First-principles data

crystal; space group; theory; remark; formation energy referenced to the C2/m phases of Al5InN6 and Al5GaN6 [meV/atom]
monoclinic Al10GaInN12; #12; DFT (LDA); doubtful: it includes the strain energy of another functional's geometry; 4.699